First-principles data

compound, space group, case, functional, remark, result
amorphous indium gallium oxide with an atomic In:Ga ratio of 2:1, -, "O atom (bonded to 3 In and 1 Ga; 3.88 Å from the defect) at an O vacancy with one H 4.3 Å away (charge -1; as H on metal; the missing O was bonded to 2 In and 1 Ga; the metals nearest to the vacant site are In at 1.8 Å, In at 2.0 Å, In at 2.2 Å, In at 2.3 Å and In at 3.8 Å)", r2SCAN, "not checked against measurements; a learned potential made the glass; it may ionize in a larger cell; metals trap two of the electrons, and in HSE06 such forms are almost never as stable as charge +1; without the cell's charged background, about 0.2 eV higher per unit of positive charge; with the core hole its sign may differ", "O 1s BE shift (initial state only) vs. mean O BE of the defect-free film -0.14 eV; ΔE_B(O 1s, initial state) with respect to the same site in the defect-free cell -0.36 eV"
interstitial K in amorphous Zr₄₁Si₁₁N₄₈, -, "largest-void insertion with ionic relaxation, mean of the per-site values", r2SCAN, a learned potential made the glass, "Q_B(K), relaxed site 0.70 e; Bader atomic volume of K in the relaxed resting position 16.4 Å3; μ(K) at the equilibrium site 0 μB; d_NN of K at its relaxed site 2.57 Å"
gas-phase reaction Sc(Me-amd)3 → Sc(Me-amd)2 + Me-amd, -, "Me-amd: N,N'-dimethylacetamidinate", a collision-limit estimate on ωB97M(2)//PBE0-D3(BJ) with Lindemann falloff, not checked against measurements, upper-limit log10 k (k in s⁻¹) at 300 °C with 100 Pa of N₂ as bath gas -22.1
"amorphous mixed oxide of indium, gallium and zinc in the atomic proportions 2:3:1", -, "O atom (bonded to 3 In; 3.86 Å from the defect) at an O vacancy holding two H (charge 0; as two H on metals; the missing O was bonded to 1 In and 2 Ga; nearest metals Ga at 2.0 Å, In at 2.1 Å, Ga at 2.5 Å, In at 3.0 Å and Ga at 3.4 Å)", r2SCAN, such values missed their lab check; a learned potential made the glass, NQCC C_Q for ¹⁷O 4.88 MHz; asymmetry parameter η of the electric field gradient tensor 0.07
gaseous WO(OH), -, name: hydroxooxotungsten, binary-encounter-Bethe (BEB) theory on G0W0 levels//ωB97X-D3(BJ), not checked against measurements, total cross section for ionization by electron impact at 70 eV 9.14 Å²; total cross section for ionization by electron impact at 100 eV 9.05 Å²; total cross section for ionization by electron impact at 200 eV 7.45 Å²; total cross section for ionization by electron impact at 500 eV 4.53 Å²; total cross section for ionization by electron impact at 1000 eV 2.79 Å²
"H elimination from adsorbed SiHCl₃ to adsorbed SiCl₃ on Si-terminated RhSi(011) (MnP-type, lattice axes b < a < c) carrying 20.2 Rh/nm²", -, periodic surface cell of 1.58 square nanometres, harmonic transition-state theory on optB88-vdW//rev-vdW-DF2, "the same calculation in rev-vdW-DF2 missed its lab check on clean surfaces' barriers; an adsorbed state may be short-lived; it may split as it lands; the path may rise further; only an estimate, as no saddle converged; may be too fast, as any rise to the separated fragments isn't counted; further bonds break past the saddle", "200 °C forward rate constant, log10(k/s⁻¹) 10.4; 300 °C forward rate constant, log10(k/s⁻¹) 10.8; 400 °C forward rate constant, log10(k/s⁻¹) 11.1"
C diffusion along the Σ17 (410)[001] symmetric tilt grain boundary in fcc Ag, -, -, r2SCAN, this method missed its lab check, migration activation energy E_m of the C interstitial along [001] 0.35 eV; migration activation energy E_m of the C interstitial along [14̄0] 0.96 eV
monoclinic ZrO2, P21/c, "Hf on Zr's site next to N on O's site, charge 0, spin 1/2, on the O site with 3 Zr at a mean 2.09 Å, about C1 symmetry, nucleus: Zr with 6 O at 2.04 to 2.27 Å and 1 N at 2.20 Å, 2.2 Å from the atom with the most spin", HSE06, this charge is never the stable one; the isotropic part is numerically unsure by about 3 MHz; the isotropic part lacks core polarization, ⁹¹Zr Fermi contact term A_iso 9.98 MHz
"amorphous mixed oxide of indium, gallium and zinc in the atomic proportions 2:1:3", -, "Zn atom (bonded to 4 O; 3.72 Å from the defect) at an O vacancy holding one H (charge +1; as H on metal; the missing O was bonded to 2 In and 2 Zn; nearest metals Zn at 2.0 Å, In at 2.1 Å, In at 2.4 Å, Zn at 2.5 Å and Zn at 3.5 Å)", LAK on r2SCAN geometries, such values missed their lab check; a learned potential made the glass, ⁶⁷Zn NQCC (C_Q) 19.5 MHz
yttrium aluminum garnet (Al₅O₁₂Y₃), -, Pd replacing Y, DD-RSH-CAM, -, emission linewidth at 300 K for electron capture by the 0 charge state 0.83 eV
a-SiO₂ (4.1 OH/nm²), -, "band of the O-H stretch of OH bonded to Hf (the lower in wavenumber of 2 such; one mode per cell) at the reacting site after the step O-H* + O-Hf(OH)3* → (O)2Hf(OH)2* + H2O (earlier: HfCl4 binds at O-H and loses Cl as HCl, then H2O replaces the grafted group's Cl with OH, releasing HCl (three times)), slab model with a cell area of 1.5 nm²", rev-vdW-DF2, "such values missed their lab check in r2SCAN+rVV10; one small patch, and a learned potential made the glass; the product may have lower forms", ν̃_harm 3710 cm⁻¹
amorphous Ga-Zn oxide (Ga:Zn = 1:5), -, "O atom (bonded to 2 Ga and 2 Zn; 3.48 Å from the defect) at an O vacancy (charge +2; the missing O was bonded to 1 Ga and 2 Zn; nearest metals Ga at 1.8 Å, Zn at 2.1 Å, Zn at 2.5 Å, Zn at 3.2 Å and Zn at 3.6 Å)", HSE06 on r2SCAN geometries, such values missed their lab check; a learned potential made the glass, NQCC C_Q for ¹⁷O 2.54 MHz